Calculated properties

Calculations on tetragonal AgIn2AsTe2 (I-4m2, tetragonal) with Meep, on r2SCAN+rVV10 with the gap of HSE06 yield a wire-grid extinction ratio at 365 nm of 19.3 dB and a wire-grid transmittance at 365 nm of 71 %.